* GaAlIn₂As₃Sb in Pmm2, No. 25: PET-MAD-S 1.6 (machine-learned potential) heat of formation -0.38 eV/atom
* Al₃GaB₂AsP₅ in Cm, No. 8: PET-OMat-S (machine-learned potential) heat of formation -0.31 eV/atom
* Li₃NaGe₈N₁₂ in Cm, No. 8: PET-OMat-S (machine-learned potential) heat of formation -0.35 eV/atom
* PdSeS in P2₁/c, No. 14: r2SCAN (remark: doubtful: it includes the strain energy of another functional's geometry) heat of formation -0.32 eV/atom
* Zn₅SeTe₄ in R3m, No. 160: SevenNet-0 (machine-learned potential) heat of formation -0.53 eV/atom
* Ni₄Hf₄SiGe₃ in P4̄3m, No. 215: MACE-MPA-0 (machine-learned potential) heat of formation -0.73 eV/atom
* GaInO₃ in R3̄, No. 148: PBEsol heat of formation -1.79 eV/atom
* tetragonal strontium dicarbide: PBE heat of formation -0.06 eV/atom; vs expt.: formation enthalpy -75 kJ/mol (tetragonal, 298.15 K)